Simulation summary

Crystal & Symmetry & Case & Theory & Remark & Result \\
\hline
initially bare amorphous HfO2, then modified (added HBr: 7.5 per nm²) & - & recoil ejection of Br from the surface, kick along the outward normal to the Br atom, which has no covalent bonds to the surface and lies 2.23 Å below the highest atom, 1.19 nm² cell at 0 K, one trajectory after a recoil of 5.44 eV & r2SCAN molecular dynamics & a learned potential made the glass & magnetic moment from the spin density inside the Br's atomic spheres at a simulation time of 14.8 fs 0.00 Bohr magnetons; magnetic moment from the spin density inside the Br's atomic spheres at a simulation time of 29.8 fs 0.00 Bohr magnetons; magnetic moment from the spin density inside the Br's atomic spheres at a simulation time of 44.8 fs 0.00 Bohr magnetons; magnetic moment from the spin density inside the Br's atomic spheres at a simulation time of 61.3 fs 0.00 Bohr magnetons; magnetic moment from the spin density inside the Br's atomic spheres at a simulation time of 79.3 fs 0.00 Bohr magnetons; magnetic moment from the spin density inside the Br's atomic spheres at a simulation time of 98.8 fs 0.00 Bohr magnetons \\
silicon-I & - & zinc-copper pair (Zn_Si–Cu_i), net spin moment: 2 μB for charge +1, 1 μB for charge 0 & DD-r2SCAN & the spin is unsure; such values missed their lab check & vertical PL energy, conduction band electron captured by the defect at q = +1 1.00 eV; vertical valence-band-to-defect transition energy, initial charge +1 0.15 eV \\
CHCHCHCHC* → CHCHCHC* + CH* on HfSi(210) (Si-term., b < c < a) & - & - & r2SCAN+rVV10//rev-vdW-DF2 & the same calculation in rev-vdW-DF2 missed its lab check; the barrier may be too low, as DFT didn't follow the whole path & intrinsic activation energy of the surface step, from the adsorbed reactant 1.13 eV \\
solid Ti(C15H39N4Si3)(NHtBu) (C15H39N4Si3 has SMILES C[Si](C)(C)[N-]CCN(CC[N-][Si](C)(C)C)CC[N-][Si](C)(C)C) & - & molecular crystal, space group Cc, 2 formula units per primitive cell, hypothetical packing copied from the Zr analogue, an ordered model of a disordered crystal & rev-vdW-DF2 & this method missed its lab check on differences between like compounds & ZPE correction to the sublimation energy -1.1 kJ mol⁻¹ \\
surface reaction CH2C(O)CHCO_ads → CHC(O)CHCO_ads + H_ads on single-crystal Rh(100) & - & - & harmonic transition-state theory on optB88-vdW//rev-vdW-DF2 & the same calculation in rev-vdW-DF2 missed its lab check on barriers & log10 of the forward rate constant in s⁻¹ at 200 °C 3.6; log10 of the forward rate constant in s⁻¹ at 300 °C 5.3; log10 of the forward rate constant in s⁻¹ at 400 °C 6.5; log10 k_b (s⁻¹ per site, unit coverages) at 300 °C 7.5 \\
zinc blende gallium phosphide & - & oxygen-zinc pair (OP–ZnGa), charge -1, spin 1/2, about Cs symmetry, nucleus: Zn with 1 O at 2.12 Å and 3 P at 2.38 to 2.40 Å, part of the defect, 3.61 Å from the atom with the most spin & r2SCAN on HSE06 geometries & this charge is never the stable one; rough, as it's sensitive to the k-mesh; the isotropic part lacks core polarization & isotropic part of the zinc-67 hyperfine coupling 2.50 MHz; b(⁶⁷Zn) (hyperfine convention A∥ = a + 2b) 0.78 MHz \\
Li+Hf co-substituted GaN in the zinc blende structure (cation site fractions: Li 2.08%, Hf 4.17%) & - & unstressed, disorder represented by a single Ga45Hf2LiN48 quasirandom cell & r2SCAN+rVV10 & - & effective coordination number around Ga 4.0; average bond length l_av of Ga 1.946 Å; effective coordination number around Li 4.0; average bond length l_av of Li 2.028 Å; effective coordination number around Hf 4.0; average bond length l_av of Hf 2.033 Å \\
reactant complex of the gas-phase abstraction Rh(Me-amd)(CO)2 + CH3 → Rh(CH3NC(CH3)NCH2)(CO)2 + CH4 & - & doublet; Me-amd: N,N'-dimethylacetamidinate & ωB97M-V//ωB97X-D3(BJ) & not checked against measurements & H_rel (298 K, separated reactants as zero) 7.5 kJ mol⁻¹ \\
IGZO & - & recoil event initiated on the oxygen sublattice, layered, Ga/Zn-ordered structure, axes b < a < c, bonded to 3 In and 1 Zn, 182-atom cell at 0 K, kicked along [-0.74 1 -0.52], 51° from pointing at a bonded neighbour, on a line that passes 0.7 Å from the Ga atom 3.8 Å ahead & r2SCAN molecular dynamics & this method missed its lab check in oxides; may be off, as a trajectory didn't conserve energy well; may depend on the k-points and the cell's size & TDE for any surviving defect 16.4 eV; displacement threshold energy E_d for creating a Frenkel pair of any atom 16.4 eV \\
interfacial Fe in the Cu(111)/Ti-TiN(111) coincidence interface (Ti-terminated TiN) & - & 0.66 nm² of interface per solute atom, surface cell ratio 4:3, relative rotation 30°, residual TiN strain -2.4% / -2.4% & RPBE & not checked against measurements; an idealized interface, with no sites tried inside the TiN & solute segregation energy to the lowest-energy site from a substitutional site in bulk Cu (negative if bound) -0.33 eV \\
non-crystalline In–Ga–Zn oxide with [In]:[Ga]:[Zn] = 2:1:1 & - & Ga atom (bonded to 4 O; 2.10 Å from the defect) at an O vacancy (charge +2; the missing O was bonded to 1 In, 2 Ga and 1 Zn; nearest metals Ga at 2.1 Å, Ga at 2.3 Å, In at 2.7 Å, Ga at 3.0 Å and Zn at 3.0 Å) & r²SCAN & not checked against measurements; a learned potential made the glass; includes a lasting rearrangement of the glass; without the cell's charged background, about 0.2 eV higher per unit of positive charge; with the core hole its sign may differ & initial-state ΔBE(Ga 1s) vs. the Ga mean in the defect-free film 0.52 eV; initial-state Ga 1s core-level binding energy shift relative to the same atom in the defect-free structure 0.10 eV \\
hydrogenated a-SiC containing 42 atom % H (Si40C44H60 supercell) & - & reaction Si-Si + H2S → Si-SH + H-Si of one molecule with one Si-Si bond, at the bond with the lowest TS energy found & PBE0-D3(BJ) on r2SCAN+rVV10 geometries & barely checked against measurements; the glass is a bond-switching model; probably about 0.2 eV too low, to judge by coupled cluster on molecules & barrier height from the molecule's lowest-energy configuration adjacent to the bond 1.27 eV \\
acid dissociation [TaO(C2H4NO2)2(OH)(H2O)] ⇌ [TaO(C2H4NO2)2(OH)2]⁻ + H⁺ in water & - & ligand, in any protonation state: glycinate & ωB97M-V/SMD//B3LYP-D4 with no outer waters and a literature proton hydration energy & this method missed its lab check; the method's mean absolute error on like measurements is 4.1 log units & −log₁₀ K_a (T = 25 °C) 6.7; standard-state reaction Gibbs free energy (25 °C) 38.4 kJ mol⁻¹ \\
ordered Mg0.5Zn0.5Se & P-4m2 & yttrium dopant on a magnesium site (YMg), alloy with ordered site occupancies & DD-RSH-CAM & a charge may not be stable; the carriers may be the host's own; a further charge may be stable; this method missed its lab check & highest stable defect charge state 1 e \\
gaseous Sn(OH) & - & name: hydroxotin & binary-encounter-Bethe (BEB) theory on G0W0 levels//ωB97X-D3(BJ) & not checked against measurements & k_ion (Maxwellian electrons, k_BT = 2 eV) 9.6e-16 m³/s; k_ion (Maxwellian electrons, k_BT = 3 eV) 4.4e-15 m³/s; k_ion (Maxwellian electrons, k_BT = 5 eV) 1.8e-14 m³/s; k_ion (Maxwellian electrons, k_BT = 10 eV) 6.5e-14 m³/s \\
amorphous In-Zn-O with In:Zn = 2:1 & - & Zn atom (bonded to 4 O; 3.39 Å from the defect) at an O vacancy holding two H (charge +2; as one H on metal and a hydroxyl; the missing O was bonded to 4 In; nearest metals In at 1.9 Å, In at 2.0 Å, In at 2.4 Å, In at 2.6 Å and In at 3.3 Å) & r²SCAN & such values missed their lab check; a learned potential made the glass; includes a lasting rearrangement of the glass & C_Q (e²qQ/h) of ⁶⁷Zn 14.6 MHz; electric-field-gradient (EFG) asymmetry η 0.78 \\
polar orthorhombic (Pca21) HfO2 with Al on 3.12% of the cation sites and H on 1.56% of the anion sites & - & stress-free, one quasi-random Hf31AlO63H cell, uniform polarization reversal through the tetragonal structure & r2SCAN+rVV10 & this method missed its lab check; the tetragonal structure is distorted; real films switch at far lower fields & intrinsic coercive field from the maximum slope of the switching path, forward 19.5 MV/cm; ideal coercive field from the steepest point of the switching energy profile, backward 17.0 MV/cm \\
sinoite (disilicon dinitride oxide) & - & aluminum-aluminum pair (AlSi–AlSi), charge -1, spin 1/2, about C1 symmetry, nucleus: Al with 1 O at 1.70 Å and 3 N at 1.81 to 1.88 Å, part of the defect, 1.88 Å from the atom with the most spin & DD-PBE0 on HSE06 geometries & - & ²⁷Al nuclear quadrupole coupling constant (NQCC) 9.35 MHz; net unpaired spin inside the atomic Voronoi polyhedron -0.001 electrons \\
zircon-type ZrSiO4 & - & phosphorus-hydrogen pair (P_Si–H_i), charge -2, C1 symmetry, local vibrational mode: the highest of 2, mainly a stretch of P-H & r²SCAN & the structure may be metastable in r2SCAN & ν_anh(0→1) of the uncoupled mode 2477 1/cm; ν_anh(0→2) 4886 1/cm; anharmonic v = 0 → 1 transition wavenumber on deuteration (H → D) 1793 1/cm; anharmonic H/D frequency ratio 1.382; (ν_anh − ν_harm)/ν_harm -2.9 % \\
*Mo(PF3)6 → *Mo(PF3)5 + *PF3 on β-Mo2N(001) (Mo/N-terminated) & - & - & RPBE//rev-vdW-DF2 & a lower path, on which other bonds change too, may exist; only an estimate, as no saddle converged; further bonds break past the saddle & apparent activation barrier, referenced to the gas-phase reactant 2.41 eV \\
SiH3Cl adsorbed on Si-terminated tetragonal MoSi2(112) precovered with 9.7 CO per nm² & - & lateral cell area: 1.24 nm² & r2SCAN+rVV10//rev-vdW-DF2 & the same calculation in rev-vdW-DF2 missed its lab check on clean surfaces; the surface itself rearranges; the layer rearranges into a lower form than its reference; an adsorbed state may be short-lived; the layer has a lower arrangement that the search missed; may include a further rebuilding of the surface & ΔE_ads (negative for stable adsorption) -0.34 eV; coverage-induced change in adsorption energy from the clean surface (positive if weaker) 0.01 eV \\
the reaction 92/5 Ti5Si3(s) + Ti(N(CH3)2)4(g) → 69/5 Ti5Si4(s) + 12 TiH2(s) + 8 TiC(s) + 4 TiN(s) & - & - & rev-vdW-DF2 & this method missed its lab check, putting depositions too far uphill & reaction energy (electronic) -28.80 eV; reaction free energy at 200 °C with each gas at 1 bar -27.47 eV; reaction free energy at 300 °C with each gas at 1 bar -26.80 eV; reaction free energy at 400 °C with each gas at 1 bar -26.11 eV \\
reaction 3 WO2Cl2(g) + 2 CH3CH2I(g) → W(s) + 2 WOCl3(g) + 4 CO(g) + 4 H2(g) + 2 HI(g) & - & - & ωB97M-V with measured sublimation enthalpies & this method missed its lab check & enthalpy of reaction at 298 K 6.65 eV \\
non-crystalline In–Ga–Zn oxide with [In]:[Ga]:[Zn] = 1:1:2 & - & Zn atom (neighbours O at 1.97, 1.98, 2.01 and 2.02 Å; nearest metal Zn at 2.89 Å; 5.1 Å from the defect) at an O vacancy with one H 2.2 Å away (charge 0; as H on metal; the missing O was bonded to 2 Ga and 1 Zn; the metals nearest to the vacant site are Ga at 1.9 Å, Zn at 2.5 Å, Ga at 2.7 Å, Zn at 3.1 Å and Zn at 3.2 Å) & LAK on r2SCAN geometries & not checked against measurements; a learned potential made the glass; the isotropic part lacks core polarization; this form is never the stable one in HSE06 & isotropic value of the ⁶⁷Zn hyperfine A tensor 18.5 MHz; smallest-magnitude ⁶⁷Zn A-tensor principal component 17.4 MHz; intermediate-magnitude ⁶⁷Zn A-tensor principal component 17.7 MHz; largest-magnitude ⁶⁷Zn A-tensor principal component 20.5 MHz \\